{"formula": "MoO2I2* on Mo(321)", "xc": "detailed balance with unit sticking on r²SCAN+rVV10//rev-vdW-DF2", "remark": "the same calculation in rev-vdW-DF2 missed its lab check on binding energies", "log10 of the desorption rate constant in s⁻¹ at 200 °C": -64.3, "log10 of the desorption rate constant in s⁻¹ at 300 °C": -50.0, "log10 of the desorption rate constant in s⁻¹ at 400 °C": -39.9}
{"formula": "AlCl3* on Ru(0001)", "xc": "detailed balance with unit sticking on r²SCAN+rVV10//rev-vdW-DF2", "remark": "the same calculation in rev-vdW-DF2 missed its lab check on binding energies; some starts fell apart, so it may be short-lived", "log10 of the desorption rate constant in s⁻¹ at 200 °C": -11.5, "log10 of the desorption rate constant in s⁻¹ at 300 °C": -6.7, "log10 of the desorption rate constant in s⁻¹ at 400 °C": -3.4}
{"formula": "SiI3CH2CHCH2/CoSi2(111) (Si-terminated)", "xc": "detailed balance with unit sticking on rev-vdW-DF2", "remark": "this method missed its lab check on binding energies", "log10 of the desorption rate constant in s⁻¹ at 200 °C": 10.4, "log10 of the desorption rate constant in s⁻¹ at 300 °C": 12.0, "log10 of the desorption rate constant in s⁻¹ at 400 °C": 13.1}
{"formula": "CH3Cl/Mo5Si3(110) (Si-terminated)", "xc": "detailed balance with unit sticking on r²SCAN+rVV10//rev-vdW-DF2", "remark": "the same calculation in rev-vdW-DF2 missed its lab check on binding energies", "log10 of the desorption rate constant in s⁻¹ at 200 °C": 10.6, "log10 of the desorption rate constant in s⁻¹ at 300 °C": 11.4, "log10 of the desorption rate constant in s⁻¹ at 400 °C": 12.0}